Task: estimate the HSE06 on r2SCAN+rVV10 geometries result for the polar Pca2₁ phase of Hf0.5Zr0.5O2 with 12.5 cat.% Gd and compensating vacancies on 3.12% of O sites ((111) layer under equibiaxial strain of -2%, one Hf14Zr14Gd4O62 special quasi-random cell, domain-wall-free polarization reversal through the tetragonal phase) (remark: not checked against measurements; the tetragonal structure is distorted; the reversed state isn't stable).
Answer: energy barrier to attain the tetragonal phase 32.5 meV per formula unit